Formula & Symmetry & Method & NbPSe–NbPS mixing energy (Immm endmembers as reference) [meV atom⁻¹] \\
\hline
Nb$_{2}$P$_{2}$SeS & C2 & DFT (PBEsol) & 15.68 \\